crystal & space group & case & method & remark & result \\
\hline
MgCd2ZnTe4 & Cm & strained +3% in shear between [100] and [010] & HSE06@PBE & - & computed band gap 1.8 eV \\
LaGaGe & P-6m2 & - & PET-OMat-S (machine-learned potential) & - & formation energy per atom -0.7 eV/atom \\
TiTa2NbC4 & P2/m & under biaxial strain of -0.75% in the (001) plane & PBEsol & - & DOS within ~0.2 eV of EF 0.332 states/eV per atom; strain energy 2.404 meV per atom; average in-plane stress (σxx + σyy)/2 (tensile > 0) -4.774 GPa \\
TaVCN & Pmm2 & under uniaxial strain of +1.5% in the [100] direction & MACE-MPA-0 (machine-learned potential) & - & strain energy 3.747 meV per atom; uniaxial stress (tension positive) 7.933 GPa \\
rocksalt InSe & - & - & optB88-vdW & - & DOS within ~0.2 eV of EF 0.525 states/eV per atom; Fermi-surface average of vF 7.980 10⁵ m/s; structural energy difference relative to the C2/m form 19.76 meV per atom \\
CuAu-ordered InGaSb2 & P-4m2 & - & r2SCAN+D4 & without LO-TO splitting & highest optical phonon frequency at Γ 206 1/cm \\
PbZrO3 & Amm2 & under biaxial strain of -1% in the (001) plane & PBE & - & maximum first-shell Pb–neighbour separation r_max 2.656 Å; relative change in the (001) interplanar spacing 0.946 % \\
ScInO3 & Cm & - & MACE-MPA-0 (machine-learned potential) & - & frequency of the lowest Γ-point optical mode (negative values denote imaginary frequencies) 56.76 1/cm \\
CoMn2O5 & Amm2 & - & r2SCAN & - & largest local spin magnetic moment μ_spin 3.230 μ_B \\
alpha-NaH2N & - & under uniaxial strain of +4.5% in the [001] direction & HSE06@PBE & - & computed Eg^dir 3.326 eV \\
MgZnO2 & Pmn2_1 & under biaxial strain of +1% in the (001) plane & rigid-ion Morse (force field) & - & strain energy 0.984 meV per atom; average in-plane stress (σxx + σyy)/2 (tensile > 0) 1.257 GPa \\
La2ScAlO6 & P4/mmm & - & PBE & - & density 6.056 g/cm³; mean NN distance 2.087 Å; lattice constant a 5.539 Å; lattice constant c 3.984 Å; average of the 12 shortest interatomic distances from the La site 2.786 Å \\